Simulation summary

Bi1 Nb5 in #65, (100) surface, 6.9 Å film / HSE06 / theoretical band gap 0.0 eV
Ge4 Mo1 Nb1 Si8 W4 in #38 / WC / theoretical band gap 0.0 eV
beta-ZrSi, (100) surface, 11.2 Å film / HISS / theoretical band gap 0.0 eV [expt.: bulk ZrSi (phase not stated): band gap = 0 eV (metallic, no gap)]
SmTiGe in I4/mmm, (100) surface, 4.0 Å film / r²SCAN (remark: doubtful: the cell isn't fully relaxed) / theoretical band gap 0.0 eV
Co12 Ni3 Pd1 in #187 / HSE06 / theoretical band gap 0.0 eV
Ag1 Cu2 S1 Se3 Ta1 in #8 / HSE06 / theoretical band gap 2.4 eV
As1 Nb1 P2 Ta2 in #38, (010) surface, 5.0 Å film / r2SCAN+D3(BJ)-ATM / theoretical band gap 0.0 eV
Cd2 S1 Se4 Zn3 in #5, (100) surface, 9.1 Å film / r²SCAN / theoretical band gap 1.4 eV